DFT results

Crystal; Space group; Theory; Reflectance (450 nm) [%]; Reflectance (550 nm) [%]; Reflectance (633 nm) [%]; Reflectance (650 nm) [%]
trigonal SnGa₂Pd₂Sc; No. 164; DFT-r2SCAN; 51; 60; 62; 63
monoclinic MgK₂Br₆; No. 12; r2SCAN+rVV10; 34; 35; 36; 36
tetragonal Co₂YSi₂; No. 139; DFT-r2SCAN; 42; 40; 49; 50
orthorhombic ZnPd₂Ti; No. 59; DFT-r2SCAN; 47; 53; 56; 57
rhombohedral Al₃PdZr₂; No. 166; DFT-r2SCAN; 48; 51; 54; 55
orthorhombic In₃Ir₂Ca; No. 63; DFT-r2SCAN; 40; 48; 51; 50
monoclinic GaPd₂Ba₂; No. 15; DFT-r2SCAN; 46; 52; 56; 56
orthorhombic ordered TaW₀.₇₅Mo₀.₂₅; No. 47; DFT-r2SCAN; 49; 48; 54; 56
rhombohedral Zn₁₅Pd₂Ca₂; No. 166; DFT-r2SCAN; 64; 66; 73; 74
cubic Cd₄Rb₃F₁₂; No. 229; DFT-r2SCAN; 2; 1; 0.0; 0.0
monoclinic Pt₆B; No. 15; DFT-r2SCAN; 59; 68; 71; 72
tetragonal Sn₃PdY; No. 107; DFT-r2SCAN; 62; 65; 63; 62
YScMg2Pd4; R-3m; DFT-r2SCAN; 36; 50; 49; 54
tetragonal Al₄IrLaSi₂; No. 123; DFT-r2SCAN; 49; 53; 54; 54
rhombohedral Sn₂Rh₄Mg; No. 166; DFT-r2SCAN; 47; 48; 58; 58
cubic CuMoHf₂; No. 225; DFT-r2SCAN; 44; 61; 62; 63